Simulation summary

HSE06@PBE run on LiCaP(10-10) in P-62m, 18.0 Å film finished: electron affinity χ = 1.68 eV
LDA run on InAlAs2(11-20) in P3m1, 6.2 Å film finished: electron affinity χ = 4.52 eV
r2SCAN+rVV10 run on HgP4(010) in P21/c, 13.0 Å film finished: electron affinity χ = 4.40 eV
vdW-DF2 run on Mg5ZnO6(100) in C2/m, 12.7 Å film finished: electron affinity χ = 1.79 eV
RPBE run on A-type yttrium oxide(11-20), 7.3 Å film finished: electron affinity χ = 0.95 eV; vs experiment: Y2O3 (Ia-3): electron affinity 1.84 eV
r²SCAN run on TiSnS4, (110) thin film, about 8 Å thick (on the ordered crystal's own axes), with Se for the outermost S finished: electron affinity χ = 5.49 eV
r2SCAN+D3(BJ) run on Hf2SSe3 in Pm, 2D slab, 1 layer finished: electron affinity χ = 4.97 eV
HSE06@PBE run on wurtzite AlP in P63mc, (10-10) surface, 10.0 Å film finished: electron affinity χ = 3.61 eV
PBE run on Ga2AlP3(100) in Imm2, 3.9 Å film finished: electron affinity χ = 3.60 eV
r²SCAN run on HfNbNO3(100) in P21, 5.0 Å film finished: electron affinity χ = 4.52 eV
rev-vdW-DF2 run on rhombohedral Sb2Se3 in R-3m, sheet, 1 layer finished: electron affinity χ = 5.01 eV; vs experiment: Sb2Se3 (Pnma): electron affinity 4.15 eV
PW91 run on LaB6 (lanthanum hexaboride) in Pm-3m, (111) surface plane, 4.8 Å film finished: electron affinity χ = 3.87 eV
HSE06 run on Pb5S4Se in I4/mmm, (100) surface, 4.2 Å film finished: electron affinity χ = 2.86 eV
PBEsol run on HfO2 (hafnium oxide) in Pca21, (100) surface plane, 10.4 Å film finished: electron affinity χ = 3.09 eV; vs experiment: HfO2 (phase not stated): electron affinity 2.7 eV
PBE run on ramsdellite manganese dioxide(001), 9.2 Å film (remark: not the ground state) finished: electron affinity χ = 6.10 eV; vs experiment: MnO2 (β, P42/mnm): electron affinity 5.29 eV (pyrolytic, high vacuum after heat treatment)
PBE+D3(BJ) run on CsCd4P3(11-20) in R-3m, 10.9 Å film finished: electron affinity χ = 3.40 eV
PBE run on alpha-quartz SiO2 in P3121, (0001) surface, 12.7 Å film finished: electron affinity χ = 4.67 eV; vs experiment: SiO2 (phase not stated): electron affinity 0.9 eV
PBEsol+SOC run on zincblende magnesium telluride(110), 11.5 Å film finished: electron affinity χ = 3.42 eV
r²SCAN run on W2MoS5Se, 2D slab (remark: doubtful) finished: electron affinity χ = 4.25 eV
PBE run on Ga2Al2P3As(010) in Cm, 7.9 Å film finished: electron affinity χ = 4.17 eV
LDA run on Sb2SeTe2 in R3m, sheet, 2 layers (remark: doubtful) finished: electron affinity χ = 5.18 eV
HSE06 run on SrBiTe2F, 2D slab (remark: doubtful: the k-mesh, or the interpolation on it, may be too coarse) finished: electron affinity χ = 4.52 eV
WC run on BiPO4 in Cmcm, (001) surface, 10.8 Å film finished: electron affinity χ = 3.36 eV
PBE run on GaAlSb2(11-20) in R3m, 13.0 Å film finished: electron affinity χ = 4.05 eV
AM05 run on CdHgTe2, (11-20) thin film, about 7 Å thick ({110} on the underlying cubic axes) finished: electron affinity χ = 3.79 eV
r²SCAN run on α-rubidium tetrafluoroaluminate(100) in P4/mbm, 5.2 Å film finished: electron affinity χ = 1.17 eV
LDA run on B2NAs(010) in C2/m, 6.6 Å film finished: electron affinity χ = 4.81 eV
PBE run on MgZnO2 in Pmn21, (100) surface, 9.9 Å film finished: electron affinity χ = 3.65 eV
optB88-vdW run on W2S3Se in Pmc21, 2D slab, 2 layers (remark: doubtful) finished: electron affinity χ = 4.46 eV
rVV10 run on Th2SeS5 in Pm, sheet, 1 layer (remark: doubtful) finished: electron affinity χ = 4.76 eV
MS2 run on ScAlN2(10-10) in R-3m, 5.3 Å film finished: electron affinity χ = 4.01 eV
r²SCAN run on InGa4As4Sb(11-20) in R3m, 4.1 Å film finished: electron affinity χ = 3.64 eV